DFT results

rhombohedral AsLa3Te3 in R3c, no. 161 by DFT-HSE06 → calculated smallest direct gap 1.29 eV, calculated energy gap including spin-orbit interaction 1.10 eV
Na6BaTi8O20 in R-3 by r2SCAN+U → calculated smallest direct gap 3.90 eV, calculated energy gap including spin-orbit interaction 3.81 eV